Computed values

crystal	space group	case	method	result
CdBi2S4	R-3m	-	HSE06+D3(BJ)	calculated lowest direct bandgap 1.415 eV
orthorhombic Ga₆AsP₅	C222, orthorhombic	uniaxial [010] strain of -1.6%	r2SCAN	average volume per atom 20.5 Å³ per atom
tetragonal Sr₂CaPBi	P4/mmm, tetragonal	-	PBEsol	elastic modulus C44 17.79 GPa; ν (Hill average) 0.215; longitudinal acoustic velocity (polycrystalline average) 3.966 km/s; v_t (polycrystal) 2.389 km/s; elastic-constant Debye temperature T_D 240.7 K
rhombohedral Au₆Al	R3̄, rhombohedral	pressurized to 20 GPa	optB86b-vdW	average volume per atom 15.6 Å³ per atom